Pd14CrMg (space group P4/mmm, No. 123); r2SCAN; N(EF) 1.30 per eV per atom
RuNi2V (space group I-4m2, No. 119); r2SCAN; N(EF) 0.99 per eV per atom
RhFeCoS4 (space group P4_122, No. 91); r2SCAN; N(EF) 0.11 per eV per atom
Fe4CrTa5 (space group P4/mmm, No. 123); r2SCAN; N(EF) 0.58 per eV per atom
Bi3HfLa (space group Pbcm, No. 57); r2SCAN+rVV10; N(EF) 0.40 per eV per atom
SnRuMg (space group I4mm, No. 107); r2SCAN; N(EF) 0.091 per eV per atom
Sn2Ni5Sr (space group Immm, No. 71); r2SCAN; N(EF) 0.87 per eV per atom
Fr2Cu3CoF12 (space group C2/m); r2SCAN+U; N(EF) 0.063 per eV per atom
HfTi2As (space group Cmcm); r2SCAN; N(EF) 0.59 per eV per atom
Rh4HfSi2 (space group Pnma, No. 62); r2SCAN; N(EF) 0.43 per eV per atom
Ga2V5Si (space group I4/mcm, No. 140); r2SCAN; N(EF) 0.31 per eV per atom
NaPtCd2 (space group Fm-3m); r2SCAN; N(EF) 0.33 per eV per atom